According to RPBE, a near-interface Ge dangling-bond defect backed by one Ge and two O in GeO2 on Ge(001) (model 2) (1.1 Å into the amorphous GeO2 from interface 1, total charge 0, reaction: Ge• + HCl → Ge-Cl + H) (remark: one path at one site in one model; the released atom ends up bonded, not free; may include a change elsewhere in the stack; the start is hardly a minimum; not checked against measurements) has a ΔEIS vs. DB⁰ + HCl(g) of 1.35 eV.

At the HSE06 level, a Si dangling bond (backed by three O) near the interface of SiO2 on Si(001) (3.1 Å into the amorphous SiO2 from interface 1, total charge 0, reaction: Si• + HCl → Si-Cl + H) (remark: one path at one site in one model; not checked against measurements) shows a ΔEIS vs. DB⁰ + HCl(g) of -0.05 eV, an apparent reaction barrier measured from the isolated neutral dangling bond and gaseous HCl of 0.43 eV, an EFS − E(DB⁰) − E(HCl, gas) of -0.38 eV and an E(separated products) − E(separated reactants) of -0.44 eV.